Calculated properties

- V_O near the orthorhombic Hf0.5Zr0.5O2(100)/amorphous SiO2 interface, layer: amorphous SiO2, distance from interface 1: 5.7 Å, bonded atoms: 2 Si: DFT-HSE06 (remark: one site in one model; a metastable level; includes a wider rearrangement of the stack; not converged with the cell's size; this method missed its lab check; includes rebonding) vertical level above valence band of orthorhombic Hf0.5Zr0.5O2 (charge +1 to +2) 1.14 eV, relaxation energy after the vertical transition from charge +1 to +2 2.24 eV, total mass-weighted displacement, +2/+1 10.1 amu^½ Å
- V_O near the orthorhombic Hf0.5Zr0.5O2(100)/amorphous Al2O3 interface, distance to interface 1 = 0.0 Å, in a-Al2O3, nearest neighbors 2 × Al, 1 × Hf, 1 × Zr: DFT-HSE06 (remark: one site in one model; this method missed its lab check) vertical level above valence band of orthorhombic Hf0.5Zr0.5O2 (charge +1 to 0) 5.50 eV, relaxation energy after the vertical transition from charge +1 to 0 1.01 eV, vertical level above valence band of orthorhombic Hf0.5Zr0.5O2 (charge 0 to +1) 3.33 eV, relaxation energy after the vertical transition from charge 0 to +1 1.16 eV, total mass-weighted displacement, +1/0 3.0 amu^½ Å